DFT results

H-terminated Ge(001)-(2×1) except at the reaction site, reaction SiHCl3(g) → SiHCl2* + Cl* (dissociative adsorption; SiHCl2 goes to the Ge atom and Cl to the B atom) at the two atoms of one dimer (bare Ge and bare B), slab model with a 2.56 nm² lateral cell by HSE06-D3(BJ)//r²SCAN+rVV10 (remark: r2SCAN+rVV10 missed its lab check on barriers; its electronic state is in doubt) → reverse barrier 1.32 eV